First-principles data

[DFT-HSE06] TaFeIrZn (space group #216) (remark: doubtful): computed band gap = 1.15 eV
[DFT-HSE06] Sc4SiO8 (space group #12): computed band gap = 5.32 eV